DFT results

According to HSE06-D3(BJ)//r2SCAN+rVV10 with a ωB97M-V cluster correction, the etch step (*CH2)(*O)2SiF + H2O(g) → (*CH2)(*O)SiF(OH) + *OH (H2O breaking the Si-O back bond; CH2 in place of one of the site's O neighbours) on hydroxylated α-cristobalite SiO2(101) (4.9 OH/nm², single silanols) (periodic slab with a lateral area of 1.63 nm²) (remark: r2SCAN+rVV10 missed its lab check on barriers; a higher saddle may lie on the way) has a barrier height ΔE‡ above the adsorbed pre-reaction complex of 1.78 eV, an E(TS) − E(separated reactants) of 1.16 eV and a reverse activation energy of 1.17 eV.
According to rev-vdW-DF2//r2SCAN+rVV10, the reaction [C5H7O2]* + Ru(EtCp)2 → EtCp* + [C5H7O2]Ru(EtCp)* (Ru(EtCp)2 = bis(ethylcyclopentadienyl)ruthenium) at a full inhibitor layer of acetylacetone (enol) (bound by Hacac + OH* → C5H7O2* + H2O; 3.3 per nm²) on amorphous HfO2 with 6.7 OH per nm² (1.19 nm² cell) (remark: not checked against measurements; crowded by its periodic images; from a constrained structure, not a true saddle; one patch of a glass that a learned potential made) has a barrier height measured from the adsorbed state of 4.55 eV.